layered hexagonal Al0.67Sc0.33N, held flat, with Ge substituted on 12.5% of cation sites and 4.17% of cation sites left vacant for charge compensation, stress-free, Al24Sc16Ge6N48 SQS supercell, one configuration; PBEsol (remark: not checked against measurements); lattice constant a 3.444 Å; lattice constant c 4.299 Å
Hf0.5Zr0.5O2:Ce (Pca2₁, Ce on 6.25% of cation sites), stress-free, Hf15Zr15Ce2O64 SQS supercell, one configuration; r2SCAN; lattice constant a 5.286 Å; lattice constant b 5.078 Å; lattice constant c 5.106 Å
AuCu3-type LaTl3; r2SCAN; lattice constant a 4.864 Å [measured: a = 4.803 Å (L1_2)]
Y-substituted AlN in the rocksalt structure (Y cation-site fraction 33.3%), stress-free, Al32Y16N48 SQS supercell, one configuration; r2SCAN+rVV10 (remark: not checked against measurements); lattice constant a 4.457 Å
layered hexagonal Al0.75Sc0.25N doped with 8.33 cat% Ga, held flat, pinned to the wurtzite polymorph's (0001) surface mesh, biaxial in-plane strain of +3%, cation disorder from a single Al32Sc12Ga4N48 SQS; PBEsol (remark: not checked against measurements); lattice constant a 3.326 Å; lattice constant c 4.363 Å
La/Nb co-substituted Pca2₁ ZrO2 (La on 6.25% of cation sites, Nb on 6.25% of cation sites), (001) layer biaxially strained by -2%, one Zr28La2Nb2O64 quasirandom cell, no configurational averaging; r2SCAN (remark: not checked against measurements); lattice constant a 5.206 Å; lattice constant b 5.006 Å; lattice constant c 5.201 Å
rutile-phase TiO2, (001) epilayer, strain = 25% of the pseudomorphic value on RhO2, SG P42/mnm, ideal rutile axes a ≤ b; PBEsol (remark: not checked against measurements); lattice constant a 4.562 Å; lattice constant b 4.562 Å; lattice constant c 2.952 Å; volume per formula unit 30.71 Å³
TiO2 (anatase, 8 f.u.) with Ti partially replaced by 2 Y and 1 W, most stable configuration found, fully relaxed cell, P1 symmetry, ideal anatase axes with a ≤ b; PBEsol (remark: not checked against measurements; the anatase cell is partly reconstructed); lattice constant a 3.720 Å; lattice constant b 3.836 Å; lattice constant c 10.593 Å; volume per formula unit 37.12 Å³; largest deviation of a cell angle from 90° 10.4 degrees